Calculations on the (111) surface of AgCd3 (Pm-3m) with DFT-r2SCAN yield a work function of 4.24 eV.
Calculations on an Ag7CuMg8Sb8(100) slab (F-43m) with r2SCAN+rVV10 yield a work function of 4.12 eV.
With DFT-r2SCAN, we obtain for a PbMg2N(061) slab (Cmcm) a work function of 3.49 eV.
With r2SCAN+rVV10, we obtain for the (031) surface of Pt3Ge2Te (Pnma) a work function of 4.83 eV.
Calculations on a LuTe3(010) slab (Cmcm) with r2SCAN+rVV10 yield a work function of 4.91 eV.
With DFT-r2SCAN, we obtain for the (121) surface of V2C (Pbcn) a work function of 4.61 eV.
Calculations on the (110) surface of CsCl-type CaPd (Pm-3m) with DFT-r2SCAN yield a work function of 3.11 eV.
Calculations on a BePd2(0001) slab (R-3m) with DFT-r2SCAN yield a work function of 4.67 eV.